## BAs (F-43m) at a substitutional Ge doping level of 5.7×10²⁰ cm⁻³ (B-site dopant fraction x = 1.56%), periodic array of neutral dopants, at the undoped r2SCAN lattice, no spin-orbit coupling
TASK on r²SCAN geometries results
remark: not checked against measurements
free-electron-to-donor ratio n/N$_{D}$: 1

## Si-doped InAlP$_{2}$ (P-4m2, 3.12% of Al sites substituted, 3.4×10²⁰ cm⁻³), ordered alloy, periodic array of neutral dopants, at the undoped r2SCAN lattice, no spin-orbit coupling
r²SCAN results
remark: not checked against measurements
free-electron-to-donor ratio n/N$_{D}$: 1

## cubic ZnS (F-43m) with Br on 3.12% of the S sites (8.0×10²⁰ cm⁻³), periodic array of neutral dopants, at the undoped r2SCAN lattice, no spin-orbit coupling
r²SCAN results
remark: not checked against measurements
free-electron-to-donor ratio n/N$_{D}$: 1

## InN (P63mc) with Se on 2.78% of the N sites (8.9×10²⁰ cm⁻³), periodic array of neutral dopants, at the undoped r2SCAN lattice, no spin-orbit coupling
TASK on r²SCAN geometries results
remark: not checked against measurements
free-electron-to-donor ratio n/N$_{D}$: 1